r2SCAN predicts that an O atom (bonded to 2 Ga and 1 Zn; 2.95 Å from the defect) at an O vacancy (charge 0; the missing O was bonded to 3 Ga; nearest metals Ga at 1.4 Å, Ga at 2.2 Å, Ga at 2.8 Å, Zn at 3.3 Å and Ga at 3.3 Å) in gallium zinc oxide (amorphous, 2 Ga per 1 Zn) (remark: such values missed their lab check; a learned potential made the glass) has a C_Q(¹⁷O) of 4.81 MHz and a quadrupolar asymmetry of 0.04.
r2SCAN gives an O atom (bonded to 2 In and 2 Zn; to 3 In and 1 Zn without the defect; 2.73 Å from the defect) at interstitial H (charge -1; as H on metal; nearest metals In at 1.9 Å, In at 1.9 Å, In at 2.3 Å, In at 3.0 Å and Zn at 3.6 Å) in indium zinc oxide (amorphous, 5 In per 1 Zn) (remark: such values missed their lab check; a learned potential made the glass; usually not the lowest form at this charge) a C_Q(¹⁷O) of -2.82 MHz and a quadrupolar asymmetry of 0.80.
r2SCAN gives an O atom (bonded to 2 In and 2 Zn; 3.03 Å from the defect) at interstitial H (charge -1; as a hydroxyl; nearest metals Zn at 2.4 Å, Zn at 2.7 Å, Zn at 2.7 Å, In at 2.8 Å and In at 2.9 Å) in amorphous In-Zn oxide (In:Zn = 2:1) (remark: such values missed their lab check; a learned potential made the glass; it may ionize in a larger cell; metals trap two of the electrons, and in HSE06 such forms are almost never as stable as charge +1; includes a lasting rearrangement of the glass) a C_Q(¹⁷O) of -3.12 MHz and a quadrupolar asymmetry of 0.47.
r2SCAN with semicore states predicts that an O atom (bonded to 2 Ga and 2 Zn at 1.88 to 2.11 Å) in gallium zinc oxide (amorphous, 1 Ga per 2 Zn) (defect-free quenched configuration #4) (remark: such values missed their lab check; a learned potential made the glass) has a C_Q(¹⁷O) of -3.28 MHz.
HSE06 on r2SCAN geometries predicts that an O atom (bonded to 3 In; 3.05 Å from the defect) at an O vacancy (charge 0; the missing O was bonded to 3 In; nearest metals In at 1.7 Å, In at 2.1 Å, In at 2.5 Å, In at 3.1 Å and In at 3.1 Å) in amorphous indium gallium zinc oxide with an atomic ratio of In:Ga:Zn = 4:1:1 (remark: such values missed their lab check; a learned potential made the glass; it may ionize in a larger cell) has a C_Q(¹⁷O) of 4.71 MHz.
LAK on r2SCAN geometries gives an O atom (bonded to 2 In and 1 Ga; 3.11 Å from the defect) at an O vacancy with one H 2.3 Å away (charge -1; as H on metal; the missing O was bonded to 4 In; the metals nearest to the vacant site are Ga at 1.6 Å, In at 2.2 Å, In at 2.3 Å, In at 2.6 Å and In at 3.7 Å) in indium gallium oxide (amorphous, 3 In per 1 Ga) (remark: such values missed their lab check; a learned potential made the glass; it may ionize in a larger cell; metals trap two of the electrons, and in HSE06 such forms are almost never as stable as charge +1) a C_Q(¹⁷O) of 4.82 MHz.
LAK on r2SCAN geometries gives an O atom (bonded to 1 Ga and 2 Zn; 2.76 Å from the defect) at interstitial H (charge -1; as H on metal; nearest metals Zn at 1.7 Å, Ga at 1.9 Å, Ga at 2.8 Å, In at 2.8 Å and Zn at 2.9 Å) in amorphous In-Ga-Zn oxide (In:Ga:Zn = 1:3:6) (remark: such values missed their lab check; a learned potential made the glass; usually not the lowest form at this charge) a C_Q(¹⁷O) of -3.57 MHz.
r2SCAN with semicore states gives an O atom (bonded to 2 Ga and 1 Zn at 1.85 to 2.00 Å) (the lower in coupling of 2 such) in gallium zinc oxide (amorphous, 5 Ga per 1 Zn) (defect-free quenched configuration #7) (remark: such values missed their lab check; a learned potential made the glass) a C_Q(¹⁷O) of 5.16 MHz.